Simulation summary

| Crystal | Symmetry | Case | measured | Method | Remark | Result |
|---|---|---|---|---|---|---|
| gaseous Ru(allyl)Cl(CO)3 | - | name: (allyl)tricarbonylchlororuthenium | - | ωB97M-V//ωB97X-D3(BJ) | - | lowest-energy spin multiplicity 1 |
| otherwise clean GaN(11-20) surface | - | reaction H2(g) + C2H5* → H* + C2H6(g) (exchange with a surface group; the molecule's H atom bonds to the surface group's C atom, and the rest of the molecule stays on the surface) at a surface Ga atom, a neighbouring N bears H, 1.14 nm² cell | - | HSE06-D3(BJ)//r2SCAN+rVV10 | not checked against measurements | reactant adsorption energy (negative if bound) -0.17 eV; E<sub>rxn</sub> (separated products vs. separated reactants) -0.03 eV; energy of reaction from isolated reactants to adsorbed products, before any product desorbs -0.46 eV; E<sub>des</sub> (product) 0.43 eV |
| hydroxylated monoclinic HfO2(001), with 7.6 bridging OH per nm² | - | N atom (in C8H25HfN4; bonded to H, 2 C and Hf; donating an H bond to O) of reacted Hf(NMe2)4 (turned into C8H25HfN4 (with H from the slab, on Hf and O)), coverage 0.95 per nm² | - | r2SCAN on r2SCAN+rVV10 geometries | other products may be lower | Bader charge on N in the ground state -1.27 e; atoms-in-molecules (AIM) charge on N with the core vacancy present and its charge counted -1.25 e; core-hole-induced increase in the adsorbate's Bader electron count (overestimates CT) 0.15 |
| a-SiO<sub>2</sub> (normal density, bond-switching model) | - | one CH4 molecule, at one cell's lowest site, centred 2.83 Å from the nearest atom of the undisturbed glass, closest contact H to O 2.39 Å | - | r2SCAN+rVV10 | not checked against measurements; the glass is a bond-switching model | energy of solution from the gas phase (negative if energetically favourable) -0.21 eV; zero-point energy (ZPE) contribution to the energy of solution 0.07 eV |
| amorphous 1:2:1 indium-gallium-zinc oxide | - | O atom (bonded to 1 In and 2 Ga; to 2 In and 2 Ga without the defect; 3.16 Å from the defect) at an O vacancy (charge +2; the missing O was bonded to 3 In; nearest metals In at 2.3 Å, In at 2.5 Å, In at 2.7 Å, Ga at 3.3 Å and Ga at 3.9 Å) | - | r2SCAN | not checked against measurements; a learned potential made the glass; without the cell's charged background, about 0.2 eV higher per unit of positive charge; with the core hole its sign may differ | initial-state oxygen 1s core-electron binding energy minus its mean value in the film without defects 0.25 eV; defect-induced initial-state shift in the O 1s binding energy of the same atom 0.34 eV |
| clean Ir(111) | - | surface Ir atom (bonded to 9 Ir, and to N and Si of the adsorbate; level with the adsorbate-free surface's top heavy atom) beside reacted trisilylamine (split into H3NSi3 (on Ir) and 6 × H (on Ir)), coverage 0.98 per nm² | - | r2SCAN+rVV10 | other products may be lower | shortest Ir-Ir bond distance 2.64 Å; longest Ir–Ir bond 2.80 Å; interatomic distance of the Ir-N bond (substrate to adsorbate) 2.20 Å; interatomic distance of the Ir-Si bond (substrate to adsorbate) 2.65 Å |
| InGaZnO4 | P2/m | W on In's site next to a vacancy of Ga, Ga and Zn ordered in rows, charge +1, spin 1/2, on the In site with 6 O at a mean 2.19 Å, about C1 symmetry, nucleus: Zn with 4 O at 1.94 to 2.00 Å, 1.97 Å from the atom with the most spin | - | HSE06 | not fully relaxed; the isotropic part lacks core polarization | zinc-67 hyperfine interaction along the principal axis of weakest coupling -13.9 MHz; ⁶⁷Zn principal hyperfine coupling constant (intermediate in magnitude) -16.8 MHz; largest-magnitude principal value of the ⁶⁷Zn hyperfine tensor -21.2 MHz |
| unpassivated clean AlAs(110) surface | - | reaction Ga (adatom) + Al (top layer) → Ga (top layer) + Al (adatom) (an adatom's exchange into the top layer), 1.36 nm² cell | - | HSE06-D3(BJ)//r2SCAN+rVV10 | not checked against measurements | energy of the products relative to the reactants 0.62 eV |
| gaseous InBrI⁺ | - | cation of: bromoiodoindium | - | ωB97M-V//ωB97X-D3(BJ) | - | lowest-energy spin multiplicity 1 |
| amorphous In-Ga-Zn oxide (In:Ga:Zn = 5:1:3) | - | O atom (bonded to 3 In and 1 Zn; 3.91 Å from the defect) at interstitial H (charge -1; as H on metal; nearest metals In at 1.8 Å, Ga at 2.0 Å, Ga at 2.6 Å, Zn at 2.8 Å and In at 3.4 Å) | - | HSE06 on r2SCAN geometries | such values missed their lab check; a learned potential made the glass; usually not the lowest form at this charge | ¹⁷O C_Q 2.85 MHz |
| a-Al<sub>2</sub>O<sub>3</sub> with an areal fluorine density of 7.2×10¹⁴ cm⁻² | - | reaction Al* + 3 F* + H2(g) → Al vacancy + AlHF2(g) + HF(g) at a top Al atom (originally bonded to 2 O and 2 F), 1.11 nm² cell | - | r2SCAN+rVV10 | this method missed its lab check on which materials etch; one patch of a glass that a learned potential made; the surface is metastable, as it has a lower form | overall ΔE per removed atom 4.95 eV |
| reaction Mo((CH3)3CN)2(N(CH3)2)2(g) + 4 O3(g) → Mo(s) + 12 CO(g) + 15 H2(g) + 2 N2(g) | - | - | - | ωB97M-V with measured sublimation enthalpies | this method missed its lab check | heat of reaction at 298 K (ΔH) -19.79 eV |
| 2H polytype of WS<sub>2</sub> (P63/mmc) with arsenic replacing 6.25% of the sulfur (2.3×10²¹ dopant atoms per cm³) | - | bulk layered crystal, periodic array of neutral dopants, at the undoped r2SCAN+rVV10 lattice, no spin-orbit coupling | - | HSE06 on r2SCAN+rVV10 geometries | this method missed its lab check | conductivity effective mass along c for the undoped host with rigid bands at the same hole concentration 1.11 m_0; m*<sub>opt</sub> ⊥ c (rigid-band model of the undoped host at the same hole density) 0.677 m_0 |
| isolated neutral Cd–Hf atom pair | - | lowest electronic state found | - | scalar-relativistic r2SCAN | - | HOMO eigenvalue at an interatomic distance of 2.6 Å -4.20 eV; HOMO eigenvalue at an interatomic distance of 2.8 Å -4.08 eV |
| interstitial H in amorphous In-Ga-Zn oxide (In:Ga:Zn = 1:1:4) | - | 156-atom sample no. 4, Fermi level at the conduction band minimum, against ½H2 | - | HISS | a learned potential made the glass; the activation energy is too high, to judge by measurements | sum of the lowest formation energy and the long-range migration barrier, charge +1 0.73 eV |
| lead | No. 225 | (332) surface plane, unreconstructed, vicinal to (111) | Pb (fcc, Fm-3m): work function = 4.25 eV (photoelectric emission) | r2SCAN+rVV10 on rescaled PBEsol geometries | not checked against measurements | E<sub>vac</sub> − E<sub>F</sub> 3.85 eV |
| rutile TiO2 with 3 Ga for Ti and 3 Ta for Ti in 8 formula units | - | one quasi-random cell, stress-free, space group Imm2, the ideal rutile cell's axes a ≤ b, single domain at 0 K and fixed strain | - | LDA | the same calculation in r2SCAN+rVV10 missed its lab check; undoped rutile TiO2 comes out much too soft | dielectric constant along b between fields of ±1 MV/cm 50.6; b-axis polarization induced by an electric field of 1 MV/cm 4.39 μC/cm²; ESD at 1 MV/cm along b 2.18 J/cm³ |
| dissociative attachment process e + CF<sub>2</sub>ClI → Cl + CF<sub>2</sub>I⁻ in the gas phase | - | - | - | ωB97M-V//ωB97X-D3(BJ) | not checked against measurements | thermochemical onset at 0 K 0.88 eV |
| Na<sub>2</sub>Ca<sub>2</sub>Ta<sub>3</sub>O<sub>10</sub> | No. 139 | r2SCAN structure | - | PBEsol + Boltzmann transport with a constant relaxation time | the same calculation in r2SCAN missed its lab check on Hall coefficients for a constant mean free path; the mean Hall coefficient's sign depends on the scattering that is assumed; may not be converged; so anisotropic that a polycrystal's value can lie far from the mean; numerically unsure, as it hardly conducts in one direction | normal Hall coefficient at 295 K (low field along a, negative for n-type conduction) 6.84 ×10⁻¹⁰ m³/C; 295 K low-field ordinary Hall coefficient (B along c, electrons negative, holes positive) -14.8 ×10⁻¹⁰ m³/C; orientationally averaged weak-field ordinary Hall coefficient at 295 K -0.370 ×10⁻¹⁰ m³/C |
| 4H-silicon carbide | - | V<sub>Si</sub>–O<sub>C</sub>, 4H polytype, charge -1, spin 1/2, on the hexagonal site of C and the quasi-cubic site of Si, about C1 symmetry, nucleus: C with 3 Si at 1.78 to 1.79 Å, 3.37 Å from the atom with the most spin | - | r2SCAN on HSE06 geometries | in a test radical the isotropic part was over 25% off the all-electron value | ¹³C isotropic hyperfine parameter a<sub>iso</sub> 25.7 MHz; b(¹³C) (where A∥ = a + 2b) 8.11 MHz |
| amorphous In-Ga-Zn oxide (In:Ga:Zn = 3:1:1) | - | O atom (neighbours Zn at 1.94 Å (which has 4 O), In at 2.01 Å (5 O), In at 2.10 Å (6 O), Zn at 2.19 Å (4 O); 2.2 Å from the defect) at an O vacancy (charge +2; the missing O was bonded to 2 In, 1 Ga and 1 Zn; nearest metals Zn at 2.1 Å, In at 2.4 Å, Ga at 2.5 Å, In at 2.7 Å and Zn at 3.3 Å), 1 eV broadening, energy scale calibrated to ZnO's measured peak | - | r2SCAN with half a core hole | such values missed their lab check; a learned potential made the glass; includes a lasting rearrangement of the glass | oxygen K-edge XAS onset (0.25 Mb cross-section threshold) 531.61 eV; normalized first moment of the O K-edge XAS spectrum over 528–548 eV 538.87 eV; O K-edge XANES peak energy (peak 1 of 3) 534.1 eV; E<sub>peak</sub> (O K-edge XAS, 2nd of 3 peaks) 536.2 eV; energy position of peak 3 of 3 in the O K-edge absorption spectrum 540.2 eV |
| e + In(O<sub>2</sub>CH) → In+ + O<sub>2</sub>CH- + e (ion-pair production, gas phase) | - | - | - | r2SCAN-D4//ωB97X-D3(BJ) | not checked against measurements | thermochemical onset at 0 K 6.95 eV |
| the gas-phase dissociative ionization e⁻ + Ir(C2H4)2 → Ir(C2H4)⁺ + C2H4 + 2 e⁻ | - | - | - | B2GP-PLYP-D3(BJ)//ωB97X-D3(BJ) | not checked against measurements | thermochemical onset at 0 K 9.95 eV |
| adsorption of AlCl₃ on bare hexagonal La₂O₃(0001) | - | non-dissociative adsorption, θ = 0.83 nm⁻² | - | rev-vdW-DF2//r2SCAN+rVV10 | not checked against measurements | adsorption energy relative to ½ Al<sub>2</sub>Cl<sub>6</sub> -2.54 eV |
| Pca2₁ HfO<sub>2</sub> with 9.38% Co on cation sites, compensated by vacancies on 4.69% of O sites | - | stress-free, one quasi-random Hf29Co3O61 cell | - | r2SCAN+rVV10 | - | effective coordination number of Co 5.2; mean Co bond length 2.098 Å; effective coordination number of Hf 6.5; mean Hf bond length 2.119 Å; effective coordination number of O 3.4; mean O bond length 2.118 Å |
| CH2CCH adsorbed on Si-terminated PtSi(011) (axes b < a < c) | - | - | - | optB88-vdW//rev-vdW-DF2 | the same calculation in rev-vdW-DF2 missed its lab check | formation energy referenced to gas-phase CH<sub>4</sub> and H<sub>2</sub> 3.59 eV |
| the reaction SiH2Br2* → SiHBr2* + H* on Si-terminated tetragonal WSi2(112) | - | - | - | harmonic transition-state theory on RPBE//rev-vdW-DF2 | the reactant is unbound in this method, so this means little | log10 k<sub>fwd</sub> (s⁻¹) at 200 °C 5.6; log10 k<sub>fwd</sub> (s⁻¹) at 300 °C 6.8; log10 k<sub>fwd</sub> (s⁻¹) at 400 °C 7.6 |
| wurtzite ZnO with Li on 8.33% of the cation sites and Ga on 8.33% of the cation sites | - | stress-free, one quasi-random Zn40Li4Ga4O48 cell, single domain | - | r2SCAN | not checked against measurements | elastic constant C<sub>11</sub> 196 GPa; elastic constant C<sub>12</sub> 115 GPa; elastic constant C<sub>13</sub> 97 GPa; elastic constant C<sub>33</sub> 191 GPa; elastic constant C<sub>44</sub> 38 GPa |
| amorphous SiO2 on β-Ga2O3(010) | - | O atom (bonded to 3 Ga at 1.84 to 1.93 Å; 5.5 Å into the β-Ga2O3 from the interface) in a stack | - | HSE06 ΔSCF | atoms' shifts narrowly missed their lab check; one small model of the interface | E<sub>B</sub>(O 1s) − mean E<sub>B</sub>(O 1s, β-Ga<sub>2</sub>O<sub>3</sub> interior) -0.24 eV |
| coincidence interface of Si-terminated NiSi2(111) with Ti-terminated TiN(111) | - | matched at 7:12 surface cells, rotated by 10.9°, TiN strained by -2.8% and -2.8% | - | r2SCAN | this method missed its lab check; an idealized interface | work of adhesion per unit area 3.46 J/m^2; ideal work of separation, with no transfer of interfacial atoms between the faces 3.46 J/m^2 |
| H_O in a-InZnO (In:Zn = 1:2) | - | mean over sites | - | HSE06 | a learned potential made the glass; not checked against measurements; leaves out levels buried in the valence band, so may be too shallow; some of its traps are shallow in r2SCAN, and may ionise in a larger cell | occupied Kohn–Sham defect level relative to the CBM, q = -1 -0.35 eV |
| the aqueous cleavage of the Si-O bond of Si(OSiH3)2(OCH3)-OSiH3 (a cluster model of SiO2) by acid hydrolysis with H3O⁺ | - | 3 further explicit waters, etchant at 1 mol/L, an alternative to the lowest path found, associative path | - | ωB97M-V/C-PCM//B3LYP-D4 | this method missed its lab check; probably too high, as the hydronium must stay beside the bond | largest free energy barrier at 25 °C measured from the reactants or any preceding minimum 99.1 kJ/mol |